First-principles data

Formula, Symmetry, Case, Theory, IP [eV]
KAlMo2O8, P-3m1, "(10-10) surface, 9.7 Å film", HSE06@PBE, 7.5